Calculated properties

Within rev-vdW-DF2, the band of the Al-N stretch of N bonded to Al and two C (mixed with the symmetric N-C stretch of CH3 bonded to N; one mode per cell) at the reacting site after the step Hf(NMe2)4 → Hf(NMe2)3* + NMe2* on clean Al(111) (1.1 nm² cell) (remark: the product may have lower forms) is found to have an avg. bond length (stretching bonds) of 1.847 Å.

Within rev-vdW-DF2, the reaction Rh(acac)(cod)* → Rh(cyclo[CH2CH2CHCHCH2CHCHCH])(acac)* + H* on Rh(111) precovered with 15.9 Zn per nm² (1.57 nm² cell, acac: acetylacetonate, cod: 1,5-cyclooctadiene) is found to have a breaking C-H bond distance at the TS of 1.61 Å, a ν_imag of the transition state (magnitude, slab frozen) of 526 1/cm, a total net Bader charge of the adsorbed species in the TS geometry of -0.69 e and a zero-point energy correction to the forward activation energy of -0.26 eV.

Within HISS, interstitial C close to the interfaces between SiO2 and both polar basal faces of 4H-SiC (model 3) (0.6 Å into the amorphous SiO2 from interface 2, the C face, (000-1), of 4H-SiC against SiO2, bonded to 1 C + 1 O at charge +2, bonded to 1 C + 1 H + 2 Si at charge -2, Fermi level at the VBM of 4H-SiC, against graphite) (remark: one site in one model; includes a wider rearrangement of the stack; not converged with the cell's size; not checked against measurements) is found to have an E_f (q = +2) of 1.56 eV.

The band of the umbrella of CH3 bonded to Si (2 modes per cell) at the reacting site after the step SiMe3(NMe2) → SiMe3* + NMe2* on bare MgO(100) surface (1.4 nm² cell) was studied in r2SCAN+rVV10 (remark: not checked against measurements; the product may have lower forms), where its IR band intensity per simulation cell (electric field along the surface normal) equals 15 km/mol.

Sc_Zr-Sc_Zr in m-zirconium(IV) oxide (charge -1, spin 1/2, about C1 symmetry, nucleus: Sc with 7 O at 2.06 to 2.35 Å, part of the defect, 2.19 Å from the atom with the most spin) was studied in DD-PBE0 on HSE06 geometries (remark: this charge is never the stable one), where its Voronoi atomic spin population ρ equals -0.009 electrons.

Within r2SCAN, H_i near the Al2O3/Al0.25Ga0.75N(0001) interface (5.1 Å into the amorphous Al2O3 from interface 1, the Ga face, (0001), of Al0.25Ga0.75N against Al2O3, bonded to 1 O at charge +1, bonded to 2 Al at charge -1, Fermi level at the VBM of Al0.25Ga0.75N, against H2 molecules) (remark: one site in one model; its depth differs with its charge; not checked against measurements) is found to have an E_f (q = -1) of 3.13 eV.

Within HSE06-D3(BJ)//r2SCAN+rVV10, the reaction La-O-H* + Ti(OMe)4 → La-O-Ti(OMe)3* + MeOH (next cycle's ligand exchange; following O-H* + LaCp3 → O-La(C5H5)2* + CpH and then O-La(C5H5)2* + H2O → O-La(C5H5)(OH)* + CpH and then O-La(C5H5)(OH)* + H2O → O-La(OH)2* + CpH; the grafted La is bonded to two O and two OH of the surface) on (101) surface of α-cristobalite SiO2 with 4.9 Q³ silanols per nm² (1.63 nm² cell) (remark: the starting surface has a lower form) is found to have a lowest unoccupied energy level of the product slab with respect to vacuum, without any gaseous by-product of -1.22 eV.

a vacant In site close to the coherent, pseudomorphic In0.5Ga0.5As/InP(001) interface (8.1 Å into the In0.5Ga0.5As from interface 1, at a site bonded to 4 As) was studied in r2SCAN (remark: one site in one model; shallow levels aren't counted; the defect moves or rebonds away from this site), where its equilibrium defect charge state across the full band gap of In0.5Ga0.5As equals 1 e.

An O atom (bonded to 3 In and 1 Ga; 3.13 Å from the defect) at an O vacancy (charge 0; the missing O was bonded to 2 In and 1 Ga; nearest metals In at 1.6 Å, Ga at 1.7 Å, In at 2.6 Å, In at 3.3 Å and In at 3.6 Å) in amorphous In-Ga-O with In:Ga = 2:1 was studied in HSE06 on r2SCAN geometries (remark: such values missed their lab check; a learned potential made the glass), where its nuclear quadrupole coupling constant C_Q of ¹⁷O equals 2.42 MHz.

Os_i in Ta5N6 (P63/mcm, no. 193) was studied in optB86b-vdW on r2SCAN geometries (remark: not checked against measurements), where its solution energy of Os relative to bulk Os equals 5.32 eV.

N_O-N_O in rhombohedral lanthanum aluminium oxide (charge +4, C1 symmetry, atom: one of the defect's two N, with 1 N, 1 Al and 2 La as neighbours) was studied in r2SCAN (remark: the structure may be metastable in r2SCAN), where its largest wavenumber from the one-atom partial Hessian (rest of the lattice frozen) equals 1614 1/cm, its middle principal Einstein frequency of the atom with the rest of the lattice held fixed equals 367 1/cm and its Einstein wavenumber along the softest principal axis (all other atoms fixed) equals 293 1/cm.

the Co + Rh system (two neutral atoms in free space) (lowest electronic state found, head-on collision, by centre-of-mass energy) was studied in scalar-relativistic CCSD(T) (remark: not checked against measurements; a point of its curve is missing; less sure, as one determinant describes the pair poorly), where its internuclear separation at closest approach for E = 10 eV equals 1.446 Å.